{"formula": "rhombohedral Hf3B2N2", "sg": "R-3m", "case": "spin-orbit: if heavy", "xc": "the bands' velocities (r2SCAN, with PBEsol's spin-orbit correction)", "r2SCAN plasma energy including any spin-orbit correction [eV]": 5.27}